Calculated properties

We ran RPBE-D3//r2SCAN+rVV10 on atomic H on bare m-ZrO2 (-111) (θ = 0.75 nm⁻²) (remark: not checked against measurements; a self-trapped state could be lower; the gap nearly closes, so it's sensitive to the cell and method) and found that its adsorption energy (negative if bound) is -1.36 eV and its adsorption energy (against half a free H2 molecule) is 0.93 eV.
We ran rev-vdW-DF2//r2SCAN+rVV10 on Cl atom adsorbed on an otherwise clean α-Al2O3(1-102) slab (θ = 0.82 nm⁻²) (remark: not checked against measurements) and found that its adsorption energy (negative if bound) is -1.58 eV and its adsorption energy (against half a free Cl2 molecule) is -0.16 eV.
When SiH4 on the (101) surface of α-cristobalite SiO2 carrying 4.9 Cl atoms per nm² (molecular adsorption, coverage 0.61 nm⁻²) is calculated with CCSD(T)-corrected RPA+rSE//r2SCAN+rVV10 (remark: not checked against measurements), the adsorption energy (negative if bound) is -0.21 eV.
We ran rev-vdW-DF2 on N2H4 on Cl-precovered Rh(111) (6.0 Cl/nm²) (1.01 nm² of surface per periodic cell) (remark: this method missed its lab check on clean surfaces) and found that its adsorption energy (negative if bound) is -1.78 eV and its change in adsorption energy from the clean surface (positive if weaker) is -0.22 eV.
We ran ωB97M-V//r2SCAN+rVV10 on MeCHO adsorbed on amorphous Si3N4 with 4.3 NH2 and 4.3 NH per nm² (molecular adsorption, coverage 0.86 nm⁻²) (remark: not checked against measurements; one small patch, and a learned potential made the glass; the surface is metastable, as it has a lower form; at best metastable, as a reacted form is lower in r2SCAN+rVV10) and found that its adsorption energy (negative if bound) is -0.77 eV.
When MoO2 on Si-precovered Mo(321) (16.2 Si/nm²) (1.11 nm² of surface per periodic cell) is calculated with rev-vdW-DF2 (remark: this method missed its lab check on clean surfaces; the surface itself rearranges), the adsorption energy (negative if bound) is -6.06 eV and the change in adsorption energy from the clean surface (positive if weaker) is 1.63 eV.
We ran HSE06-D3//r2SCAN+rVV10 on CHF3 on the Ge(100)-(2×1):H surface, one H on every dimer atom (molecular adsorption, coverage 0.78 nm⁻²) (remark: not checked against measurements) and found that its adsorption energy (negative if bound) is -0.18 eV.
When adsorbed SiCl3OH on silicon-terminated MoSi2(10-11) (hexagonal polymorph) is calculated with rev-vdW-DF2 (remark: this method missed its lab check), the adsorption energy (negative if bound) is -0.56 eV and the formation energy (against H2O(g), SiH4(g), HCl(g) and H2(g)) is -3.84 eV.
We ran ωB97M-V//r2SCAN+rVV10 on CF2 on Si(100)-(2×1) bearing a NH2–H pair on every dimer in the same-side (non-alternating) arrangement along the row (molecular adsorption, coverage 0.85 nm⁻²) (remark: not checked against measurements; at best metastable, as a reacted form is lower in r2SCAN+rVV10) and found that its adsorption energy (negative if bound) is -0.67 eV.
When C2H4 adsorbed on Si-terminated ZrSi2(021) (axes c < a < b) is calculated with rev-vdW-DF2 (remark: this method missed its lab check), the adsorption energy (negative if bound) is -1.25 eV and the formation energy (against CH4(g) and H2(g)) is 1.10 eV.
We ran RPA+rSE@PBEsol//r2SCAN+rVV10 on MoO2Cl2 on hydroxylated monoclinic HfO2(-111) with 2.3 terminal and 2.3 bridging OH per nm² (molecular adsorption, coverage 0.76 nm⁻²) (remark: not checked against measurements) and found that its adsorption energy (negative if bound) is -2.51 eV.
When SiH3OCH(CH2N(CH3)2)(CH3) adsorbed on Ni/Si-terminated NiSi(010) (axes b < a < c) is calculated with optB88-vdW//rev-vdW-DF2 (remark: the same calculation in rev-vdW-DF2 missed its lab check), the adsorption energy (negative if bound) is -1.51 eV and the formation energy (against CH4(g), NH3(g), H2O(g), SiH4(g) and H2(g)) is 2.22 eV.
When adsorbed RuO4 on Ru(0001) with preadsorbed NH at 7.9 per nm² (1.02 nm² of surface per periodic cell) is calculated with optB88-vdW//rev-vdW-DF2 (remark: the same calculation in rev-vdW-DF2 missed its lab check on clean surfaces; the layer rearranges into a higher form than its reference, and a lower one may exist; an adsorbed state may be short-lived), the adsorption energy (negative if bound) is -3.48 eV.
We ran r2SCAN+rVV10 on hexafluorobutadiene adsorbed on bare amorphous InGaZnO4 (coverage 0.86 per nm², intact) (remark: not checked against measurements; one small patch, and a learned potential made the glass; a bond of the surface opens) and found that its adsorption energy (negative if bound) is -3.27 eV.
When HBr adsorbed on the clean p(2×2) Si0.5Ge0.5(100) surface with buckled dimers (molecular adsorption, coverage 0.82 nm⁻²) is calculated with RPBE-D3//r2SCAN+rVV10 (remark: the same calculation in r2SCAN+rVV10 missed its lab check; one random arrangement of the alloy; at best metastable, as a reacted form is lower in r2SCAN+rVV10), the adsorption energy (negative if bound) is -0.33 eV.
When tricarbonyl(2,3-dimethylbutadiene)ruthenium adsorbed on hydroxylated anatase TiO2(001), with 4.7 terminal OH per nm² (molecular adsorption, coverage 0.78 nm⁻²) is calculated with rev-vdW-DF2//r2SCAN+rVV10 (remark: not checked against measurements; the real surface's reconstruction is left out), the adsorption energy (negative if bound) is -0.62 eV.
We ran r2SCAN+rVV10 on Hf(OEt)4 adsorbed on bare β-Mo2N(001) (molecular adsorption, coverage 0.69 nm⁻²) (remark: this method missed its lab check; counts from the monomer, though the vapour can be largely dimers; the surface is metastable, as it has a lower form) and found that its adsorption energy (negative if bound) is -4.58 eV.
When adsorbed PF3 on Al-terminated RuAl(100) is calculated with r2SCAN+rVV10//rev-vdW-DF2 (remark: the same calculation in rev-vdW-DF2 missed its lab check; an adsorbate has partly split; some starts fell apart, so it may be short-lived), the adsorption energy (negative if bound) is -1.65 eV and the formation energy (against HF(g), PH3(g) and H2(g)) is -3.04 eV.
When SiHCl3 adsorbed on C54-TiSi2(111) with Si termination is calculated with RPBE//rev-vdW-DF2 (remark: the same calculation in rev-vdW-DF2 missed its lab check; an adsorbed state has a lower form, perhaps behind a barrier; a pose with a barely broken bond is lower; some starts fell apart, so it may be short-lived), the adsorption energy (negative if bound) is 0.21 eV and the formation energy (against HCl(g), SiH4(g) and H2(g)) is -1.93 eV.
When C2H6/Ir(211) is calculated with optB88-vdW//rev-vdW-DF2 (remark: the same calculation in rev-vdW-DF2 missed its lab check), the adsorption energy (negative if bound) is -0.39 eV and the formation energy (against CH4(g) and H2(g)) is 0.32 eV.
When Sn(NMe2)4 adsorbed on bare InP(110) (molecular adsorption, coverage 0.68 nm⁻²) is calculated with RPBE-D3//r2SCAN+rVV10 (remark: the same calculation in r2SCAN+rVV10 missed its lab check; partly dissociated, with a bond stretched by over 18%; at best metastable, as a reacted form is lower in r2SCAN+rVV10), the adsorption energy (negative if bound) is -1.72 eV.
We ran r2SCAN+rVV10 on HfI4 on p(2×1)-O/W(110), 0.5 ML O in threefold hollows (molecular adsorption, coverage 0.88 nm⁻²) (remark: not checked against measurements) and found that its adsorption energy (negative if bound) is -3.46 eV.
When SiMe3(NEt2) adsorbed on bare Cu2O(111) (molecular adsorption, coverage 0.81 nm⁻²) is calculated with rev-vdW-DF2//r2SCAN+rVV10 (remark: not checked against measurements; the surface is metastable, as it has a lower form), the adsorption energy (negative if bound) is -1.33 eV.
When atomic O adsorbed on 4H-SiC(000-1), with one H on each top C atom (coverage 1.02 per nm²) is calculated with rev-vdW-DF2//r2SCAN+rVV10 (remark: not checked against measurements; at best metastable, as a reacted form is lower in r2SCAN+rVV10; a bond of the surface opens), the adsorption energy (negative if bound) is -3.68 eV and the adsorption energy (against half a free O2 molecule) is -0.60 eV.